r2SCAN on r2SCAN+rVV10 geometries gives a surface Ta atom (bonded to H and 10 Ta; level with the adsorbate-free surface's top heavy atom) beside reacted Ru(EtCp)2 (split into C14H17Ru (on Ta) and H (on Ta)) on bare Ta(110) surface (surface concentration Γ = 0.81 nm⁻²) (remark: other products may be lower) a ground-state Bader charge of Ta of 0.05 e and a q_Bader(Ta) with the core hole (hole charge included) of -0.65 e.
r2SCAN on r2SCAN+rVV10 geometries predicts that a surface Ta atom (bonded to 5 N, and to N of the adsorbate; 0.6 Å below the adsorbate-free surface's top heavy atom; one of 3 alike) beside reacted Sn(NMe2)4 (split into C6H18N3Sn (on Ta) and C2H6N (on Ta)) on clean, distorted cubic TaN(100) surface (surface concentration Γ = 0.65 nm⁻²) (remark: the thin slab distorts; the surface is metastable, as it has a lower form; other products may be lower) has a ground-state Bader charge of Ta of 2.02 e, a q_Bader(Ta) with the core hole (hole charge included) of 1.51 e and a spread of the Ta 4f7/2 initial-state shifts across like atoms (highest minus lowest) of 0.19 eV.
r2SCAN gives interstitial Ta diffusion in trimolybdenum silicide (Mo3Si) (space group Pm-3n) a QTAIM (Bader) net atomic charge of Ta at the saddle point of 0.36 e, a magnetic moment of Ta at the transition state of 0 Bohr magnetons, a defect relaxation volume in the saddle-point configuration of 28.9 Å^3, a minimum Ta-Mo distance at the transition state of 2.27 angstrom and a minimum Ta-Si distance at the transition state of 2.48 angstrom.